Formula  Space group  System  Theory  Result
Cd4HgSeTe4  Imm2  (100) surface, 9.1 Å film  DFT-r2SCAN  electron affinity 3.97 eV
(010)-oriented monoclinic Sn6SSe5 surface  C2/m  18.9 Å film  DFT-r2SCAN  work function 4.16 eV